tetragonal Ge2Pd7Sc(100) surface (I4/mmm, no. 139), 4.0 Å slab | DFT-HSE06 (remark: doubtful) | density of states within about 0.2 eV of the Fermi level: 0.324 states/eV per atom